Computed values

| compound | space group | system | method | surface energy [J/m²] |
|---|---|---|---|---|
| monoclinic Ag2 O7 P2 Pd1 (2 0 $\bar{1}$) surface | C2/c | terminated by half a plane of PdO$_{2}$, with O beneath | r²SCAN | 0.52 |